Calculated properties

compound & space group & case & theory & remark & result & experiment \\
\hline
LaYPd4Al2 & P-6m2 & Cd substituting for Al, 1 in 8 & PET-MAD-S 1.6 (machine-learned potential) & - & substitution energy E_sub 0.9 eV & - \\
cubic GaAuBa & P213 & - & HSE06 & doubtful: it includes the strain energy of another functional's geometry & formation energy -0.7 eV atom⁻¹ & - \\
tetragonal AgRh2Si(110) surface & P4/mmm & film 6.1 angstroms in thickness & r²SCAN+SOC & doubtful: it includes the strain energy of another functional's geometry & E_surf 1.7 J m⁻² & - \\
Ti2CrZn & P4/mmm & (110) surface, 6.5 Å film & r2SCAN & - & average distance from each atom to its closest neighbor 2.560 Å; vertical distance between the film's topmost and bottommost nuclei 4.354 Å; minimum distance between any two atoms 2.447 Å & - \\
rhombohedral MgTe & R-3m & ultrathin sheet, 2 monolayers & r²SCAN+D4 & - & theoretical minimum direct energy gap 3.448 eV & bulk MgTe (zincblende, F-43m): band gap = 3.4 eV (direct, low temperature) \\
tetragonal WZn2MgN4(100) surface & I-42m & film 9.4 angstroms in thickness & PBEsol & - & theoretical minimum direct energy gap 0.419 eV & - \\
hexagonal YSeF(10-10) surface & P63/mmc & film 7.0 angstroms in thickness & HISS+SOC & doubtful: it includes the strain energy of another functional's geometry & E_surf 0.8 J m⁻² & - \\
tetragonal Mo3Nb & P4/mmm & Va_Mo^{0} (next to 8 Mo), 32-site supercell, μ_Nb at the Nb-rich limit & MS-B86bl & doubtful: it includes the strain energy of another functional's geometry & E_form 4.3 eV & - \\